First-principles data

With HSE06 hybrid DFT, we obtain for Ag8Al (I4/mmm) an incompressibility of 92 GPa. Calculations on Ni₄S₃Te (Pm, no. 6) (+1.5% strain along [100], no Poisson relaxation) with rVV10 yield a minimum optical phonon frequency ω_min at the Γ point (imaginary modes negative) of 70.38 1/cm. Calculations on InAl2B2As5 (R3m) with PET-OMat-S (machine-learned potential) yield an average volume per atom of 20.7 Å³ per atom. With HSE06 hybrid DFT, we obtain for Ag₂Ni₂Zn (I4/mmm, no. 139) an E_f of 0.03 eV per atom. Calculations on NaRhS₂ (R3̄m, no. 166) with r2SCAN meta-GGA yield an E_f of -0.95 eV per atom. Calculations on I₂LiO₄Sb₃ (Amm2, no. 38) with PBEsol+D3 yield an E_f of -1.39 eV per atom. Calculations on CsLaSeTe (R3m, no. 160) with DFT (PBEsol) (remark: without LO-TO splitting) yield a highest Γ-point phonon frequency of 151 1/cm. Calculations on BrCl₃Cs₂I₂Sn (Fmm2, no. 42) (+2% equibiaxial strain in (100)) with r2SCAN meta-GGA yield a minimum optical phonon frequency ω_min at the Γ point (imaginary modes negative) of 11.20 1/cm, an ε_∞ (isotropic average) of 3.242 and a mean long-wavelength refractive index of 1.801.